Computed values

[TPSS] WNb2Pt (Amm2), cell parameters taken from WMo2Pt (remark: doubtful: a control may not isolate what it is meant to, or may not be quite as described): electronic density of states near the Fermi level (within about 0.2 eV) = 0.872 states/eV per atom
[DFT-PBEsol] Mo3Co2NiSi3 (P3m1), ε_[1-100] = +2%, uniaxial: electronic density of states near the Fermi level (within about 0.2 eV) = 0.589 states/eV per atom, strain-induced change in total energy = 1.255 meV/atom, σ (uniaxial, tension positive) = 1.566 GPa
[WC] Ta4Re (I4/m), pressure: 15 GPa: electronic density of states near the Fermi level (within about 0.2 eV) = 0.750 states/eV per atom
[DFT-PBEsol] SmNi3B2 (P6/mmm): electronic density of states near the Fermi level (within about 0.2 eV) = 1.595 states/eV per atom, spin polarisation of the electronic states near the Fermi level = 67.30 %, maximum local spin moment = 5.387 Bohr magnetons